DFT results

compound & symmetry & system & method & computed VBM–CBM gap [eV] \\
\hline
TiCl2 & P31m & no spin & HSE06+D3 & 1.59 \\